bare Mo(110), C atom (bonded to 3 H and C; one of 3 alike) of intact adsorbed (3-aminopropyl)triethoxysilane, coverage 0.65 per nm² by r2SCAN ΔSCF on r2SCAN+rVV10 geometries (remark: its lab check passed, but had no case like this; the hole is probably overscreened in this small cell) => C 1s core-level binding energy (CLBE, Fermi-level reference, aligned to one measured peak) 285.70 eV
2H-MoS2 (P63/mmc, #194), nitrogen replacing sulfur adjacent to fluorine replacing sulfur, 2H polytype, at the measured lattice, charge -1, Cs symmetry, atom: the defect's N, with 3 Mo as neighbours by DFT (r2SCAN) => Einstein wavenumber ν̃_E in the stiffest direction with the remaining atoms held fixed 576 cm⁻¹, Einstein wavenumber along the intermediate principal axis (all other atoms fixed) 573 cm⁻¹, single-atom vibrational frequency in the softest direction with all other atoms frozen 522 cm⁻¹
bare Cu(100) substrate, ordered monolayer of the phosphonic acid C2H7O3P (R-PO(OH)2 → RPO3H* + ½ H2, R = ethyl), 4.51 molecules per nm², 2 per cell by BEEF-vdW on rev-vdW-DF2 geometries (remark: this kind of calculation missed its lab check; such changes were mostly too negative) => ΔΦ -0.80 eV
lone Zr atom on a substrate-free pristine 1T-PtS2 single layer by HSE06+rVV10 on r2SCAN+rVV10 geometries (remark: the same calculation in r2SCAN+rVV10 missed its lab check; may not be converged) => transition-state energy for penetration relative to the free atom -5.36 eV
single Al adatom on the Ag(110) surface by transition-state theory on RPBE with r2SCAN+rVV10's prefactor (remark: the same calculation in r2SCAN+rVV10 missed its lab check on barriers; the prefactor is assumed, and may be tenfold off; only a scale, as the barrier is under 3 kT) => exchange frequency per pathway with a surface atom at 250 °C 2.5e+11 s⁻¹, exchange frequency per pathway with a surface atom at 400 °C 4.3e+11 s⁻¹
GeS2 glass, one HCl molecule by transition-state theory on PBE0-D3(BJ) on r2SCAN+rVV10 geometries (remark: not checked against measurements; a learned potential made the glass; for the intact gas, which may also react with the glass; may be too low, as a cell with no path isn't counted; uncertain by an order of magnitude or more; a real film may be far more permeable; in some cells the top is approximate, as no saddle converged) => common logarithm of the infinite-dilution permeability in mol m⁻¹ s⁻¹ Pa⁻¹ at T = 200 °C (median of 4 supercells) -17.7, common logarithm of the infinite-dilution permeability in mol m⁻¹ s⁻¹ Pa⁻¹ at T = 400 °C (median of 4 supercells) -16.9
the aqueous cleavage of the Si-O bond of Si(OH)-O at a corner of the cube Si8O12, whose other corners bear H (a cluster model of SiO2) by water (helped by H3PO4), 3 further explicit waters, etchant at 1 mol/L, associative path by ωB97M-V/SMD//B3LYP-D4 (remark: this method missed its lab check; the change with temperature is unreliable) => Δ‡G at 80 °C (greatest increase from the reactants or any preceding local minimum) 108.4 kJ mol⁻¹, log10(k_Eyring/s⁻¹) per bond at 80 °C with 1 mol/L etchant -3.2, Δ‡G at 160 °C (greatest increase from the reactants or any preceding local minimum) 126.5 kJ mol⁻¹, log10(k_Eyring/s⁻¹) per bond at 160 °C with 1 mol/L etchant -2.3
adsorbate-free Ru(0001), band of the N-H stretch of NH bonded to N and two Ru (one mode per cell) at the reacting site after the step N2H4 → NHNH2* + H* (N2H4 dissociates at a bond to H), 1.0 nm² cell by r2SCAN+rVV10 (remark: not checked against measurements; the product may have lower forms) => integrated IR absorption intensity per cell, polarised along the surface normal 1.8 km/mol
the reaction NiH(tmeda)Cl* → Ni(tmeda)Cl* + H* on Ni(111), tmeda: tetramethylethylenediamine by harmonic transition-state theory on RPBE//rev-vdW-DF2 => log10 of the rate constant of the forward reaction in s⁻¹ at 200 °C 11.2, log10 of the rate constant of the forward reaction in s⁻¹ at 300 °C 11.5, log10 of the rate constant of the forward reaction in s⁻¹ at 400 °C 11.7, log10 of the backward rate constant in site⁻¹ s⁻¹ at 300 °C and unit coverages 11.4
amorphous In-Ga-Zn-O (In:Ga:Zn = 1:4:1), O atom (bonded to 3 Ga; 3.45 Å from the defect) at interstitial H (charge -1; as H on metal; nearest metals Ga at 1.7 Å, Zn at 1.9 Å, Zn at 2.6 Å, Ga at 3.1 Å and Ga at 3.3 Å) by HSE06 on r2SCAN geometries (remark: such values missed their lab check; a learned potential made the glass; usually not the lowest form at this charge) => nuclear quadrupole coupling constant C_Q of ¹⁷O 5.28 MHz
amorphous In-Ga-Zn-O (In:Ga:Zn = 1:1:4), O atom (bonded to 1 In, 1 Ga and 2 Zn at 2.00 to 2.15 Å), defect-free, quenched sample 6 by LAK on r2SCAN geometries (remark: such values missed their lab check; a learned potential made the glass) => nuclear quadrupole coupling constant C_Q of ¹⁷O 2.13 MHz
monoclinic HfO2 (P21/c, #14), zirconium replacing hafnium adjacent to lanthanum replacing hafnium, charge +1, spin 1, about C1 symmetry, nucleus: O with 1 O at 2.10 Å and 4 Hf at 2.20 to 2.45 Å, 4.9 Å from the atom with the most spin by r2SCAN on HSE06 geometries (remark: in a test radical the isotropic part was over 25% off the all-electron value) => isotropic part of the ¹⁷O hyperfine tensor -46.1 MHz, A_dip(¹⁷O) (A∥ = A_iso + 2A_dip) -33.9 MHz
α-cristobalite SiO2(101) with 4.9 single silanols per nm², band of the torsion of OH bonded to Si (one mode per cell) at the reacting site after the step Mg-O-H* + HfCl4 → Mg-O-HfCl3* + HCl (earlier: MgCp2 binds at O-H and loses Cp as CpH, then H2O replaces the grafted group's Cp with OH, releasing CpH), 1.6 nm² cell by DFT (PBEsol) (remark: not checked against measurements; the product may have lower forms; less sure, as it couples to atoms that were held; rough, from few k-points) => in-plane IR intensity per cell (x + y) 42 km/mol
β-Si3N4(0001) functionalized with OH at 6.0/nm² and NH at 6.0/nm², band of the Si-O stretch of O bonded to Hf and Si (one mode per cell) at the reacting site after the step O-H* + Hf(NMe2)4 → O-Hf(NMe2)3* + HNMe2, 1.5 nm² cell by r2SCAN+rVV10 (remark: the product may have lower forms) => average bond length for the stretching mode 1.609 angstrom, Cartesian spring constant between the bonded atoms along the internuclear axis 26.7 eV/Å², relative weight of the specified vibration in the band 59 %
amorphous ternary oxide containing indium and gallium in a mole ratio of 2 to 1, O atom (bonded to 3 In and 1 Ga at 1.97 to 2.27 Å), defect-free, quenched sample 4 by r2SCAN with semicore states (remark: such values missed their lab check; a learned potential made the glass) => nuclear quadrupole coupling constant C_Q of ¹⁷O 2.72 MHz
monoclinic Ga2O3, strontium replacing gallium, charge 0, spin 1/2, on the Ga site with 6 O at a mean 2.00 Å, about C1 symmetry, nucleus: Ga with 6 O at 1.93 to 2.09 Å, 2.09 Å from the atom with the most spin by PBEsol on HSE06 geometries (remark: a lower, rearranged state exists; the sign means little, as η is near 1) => nuclear quadrupole coupling constant (NQCC) of gallium-69 -13.1 MHz
O vacancy with added NH near the interface of HfO2/SiO2 on Si(001), 0.1 Å into the amorphous SiO2 from interface 1, the upper (001) face of Si against SiO2 by HISS (remark: one site in one model; not checked against measurements) => free-radical NH binding energy (positive for binding), total charge 0 unchanged 5.36 eV, NH binding energy (positive = bound), free-radical reference, Fermi level at the top of the Si valence band 5.36 eV, passivation energy relative to a free NH radical (positive for binding), mid-gap Fermi level in Si 5.36 eV, energy released on binding a free NH radical, Fermi level at the conduction band minimum of Si 5.36 eV
m-ZrO2(-111) (bare, then O exchanged for 2 Cl, 3.0/nm²), recoil ejection of Zr from the surface, kick along the outward normal to the Zr atom, which has 4 Zr-O and 2 Zr-Cl bonds to the surface and lies 2.35 Å below the highest atom, 1.33 nm² cell at 0 K, one trajectory after a recoil of 20.5 eV by r2SCAN molecular dynamics (remark: may be off, as the trajectory didn't conserve energy well) => ejection angle from the surface normal as the ZrCl2O clears the surface 53 deg, in-plane COM kinetic energy of the outgoing ZrCl2O as it escapes the surface 1.27 eV, rotational and vibrational kinetic energy of ZrCl2O on leaving the surface 1.38 eV, total kinetic energy of the slab atoms at the moment the ZrCl2O comes clear 3.46 eV, maximum atomic displacement in the slab as the ZrCl2O clears the surface 0.86 angstrom
clean (1-102) face of Al2O3 in the alpha phase, surface Al atom (bonded to 5 O, and to F of the adsorbate; level with the adsorbate-free surface's top heavy atom) beside reacted HF (split into F (on Al) and H (on O)), coverage 0.82 per nm² by r2SCAN on r2SCAN+rVV10 geometries (remark: other products may be lower) => Bader charge on Al in the ground state 2.52 e, Bader charge of Al with the core hole (hole charge included) 2.97 e
isolated Rh atom adsorbed on the bare (10-10) facet of wurtzite ZnO by r2SCAN+rVV10 (remark: this method missed its lab check on metal adatoms; a lower site may have been missed; one such structure, met by chance) => Ead from the free atom, after surface incorporation or rearrangement -2.446 eV
Se-substituted 2H-MoS2 (P63/mmc, 2.08% of S replaced, N_Se = 7.7×10²⁰ cm⁻³), bulk layered crystal, periodic array of neutral dopants, at the undoped r2SCAN+rVV10 lattice, no spin-orbit coupling by LAK on r2SCAN+rVV10 geometries (remark: not checked against measurements) => number of free carriers per dopant atom in the host bands 0.00
single Bi atom adsorbed on clean AlN(10-10) by rev-vdW-DF2 (remark: the same calculation in r2SCAN+rVV10 missed its lab check on metal adatoms) => adsorption energy referenced to the isolated gas-phase atom (negative if bound) -2.189 eV
HI(ads) → H(ads) + I(ads) over Ir(111) at 2.9 nm⁻² CH2CHCH2 precoverage, 1.03 nm² cell by harmonic transition-state theory on r2SCAN+rVV10//rev-vdW-DF2 (remark: the same calculation in rev-vdW-DF2 missed its lab check on clean surfaces' barriers; any barrier to entering the layer is left out; no saddle, as the path falls straight to the products) => log10 of the unblocked reaction probability per gas-surface encounter at 300 °C (no blocking by the layer) 0.0
Zr segregated to the coincidence interface between Ru(0001) and Si-terminated 3C-SiC(111), most stable site, one solute atom per 0.76 nm², matched at 4:3 surface cells, rotated by 30°, SiC strained by 1.4% and 1.4% by DFT (r2SCAN) (remark: an idealized interface, with no sites tried inside the SiC) => distance from the Zr solute to the nearest C atom 2.47 angstrom, distance from the Zr solute to the nearest Ru atom 2.72 angstrom, distance from the Zr solute to the nearest Si atom 2.78 angstrom, net Bader charge of the Zr solute 1.64 e, m_Hirshfeld of the Zr solute 0.00 μB, site volume of the Zr solute from Voronoi tessellation 15.1 Å^3
MgZnO2 (Pmc21), Ga on Zn's site, an ordered alloy by HSE06 + a hydrogenic model with r2SCAN's band mass (remark: the host's gap may be too narrow; this method missed its lab check) => trap level Et − Ev (+1/0) 3.78 eV, trap depth Ec − Et (+1/0) 0.08 eV
amorphous In-Ga-Zn oxide (In:Ga:Zn = 5:1:6), O atom (bonded to 2 In and 2 Zn; 2.85 Å from the defect) at interstitial H (charge -1; as H on metal; nearest metals In at 1.8 Å, Ga at 2.2 Å, Zn at 2.6 Å, Zn at 2.7 Å and Ga at 2.9 Å) by DFT (r2SCAN) (remark: not checked against measurements; a learned potential made the glass; usually not the lowest form at this charge; without the cell's charged background, about 0.2 eV higher per unit of positive charge; with the core hole its sign may differ) => initial-state chemical shift of the O 1s binding energy from its mean in the defect-free film 0.20 eV, initial-state ΔBE(O 1s) vs. the same atom without the defect -0.02 eV
(110)-stacked superlattice of perovskite-structured SrTiO3 and SrSnO3, 1 and 1 cation planes in turn, stress-free, space group P21, pseudocubic axes a ≤ b, single domain at 0 K and fixed strain by r2SCAN+rVV10 with PBEsol's Born charges and ε∞ (remark: this method missed its lab check; omits the quantum motion that keeps real SrTiO3 non-polar) => orientationally averaged static dielectric constant 27.3, static dielectric constant along the stacking direction 31.9, total (electronic + ionic) dielectric constant along a 29.3, static permittivity εb 28.3, static permittivity parallel to the c axis 24.2
clean RuAl(110) surface, ordered monolayer of the thiol C2H6S (R-SH → RS* + ½ H2, R = ethyl), 3.99 molecules per nm², 1 per cell by rev-vdW-DF2 (remark: r2SCAN+rVV10's magnetism here may be an artefact) => mean molecule–substrate bond count 2 per molecule, average S(molecule)–Ru(surface) bond distance 2.34 angstrom
amorphous indium gallium oxide (In:Ga = 1:1 in atomic ratio) with interstitial chlorine, mean over sites by hybrid DFT (HSE06) (remark: a learned potential made the glass; not checked against measurements; a lower hop is often missed; one hop doesn't show how mobile it is) => lowest Cl hopping barrier, q = -1 1.39 eV
F_O in a-InGaZnO4, mean over sites by HISS + transition-state theory with r2SCAN prefactors (remark: a learned potential made the glass; not checked against measurements; a lower hop is often missed; one hop doesn't show how mobile it is) => log₁₀ of the minimum-barrier F site-to-site hop rate (per s), charge +1, at 100 °C -12.2, log₁₀ of the minimum-barrier F site-to-site hop rate (per s), charge +1, at 250 °C -4.9, log₁₀ of the minimum-barrier F site-to-site hop rate (per s), charge +1, at 400 °C -0.8
Rh(acac)3(ads) → Rh(CH3C(O)CHC(CH2)O)(acac)2(ads) + H(ads) on acac-precovered Rh(211) (1.1 acac/nm²), 1.78 nm² cell, acac: acetylacetonate by harmonic transition-state theory on r2SCAN+rVV10//rev-vdW-DF2 (remark: the same calculation in rev-vdW-DF2 missed its lab check on clean surfaces' barriers; the barrier may be too high, as the path starts above the reactants' lowest state; the slab's lower magnetic state isn't used; may be too fast, as any rise to the separated fragments isn't counted) => log10 of the rate constant of the forward reaction in s⁻¹ at 200 °C 8.4, log10 of the rate constant of the forward reaction in s⁻¹ at 300 °C 8.9, log10 of the rate constant of the forward reaction in s⁻¹ at 400 °C 9.3
TeO2 glass, reaction Te-O + NH3 → Te-NH2 + H-O of one molecule with one Te-O bond, at one 2.03 Å bond picked as typical, with the attacked Te bonded to 4 O, and the leaving O to 2 Te at an angle of 123° to the bond, in the product by r2SCAN+rVV10 (remark: a learned potential made the glass; other bonds change too; the attacked bond doesn't fully break; the search may have missed a lower form) => attacked-Te Bader charge 2.37 e, Bader charge q(O) of the leaving atom -1.20 e, QTAIM charge of the molecule's N atom -1.31 e, net Bader charge on the transferring H 0.61 e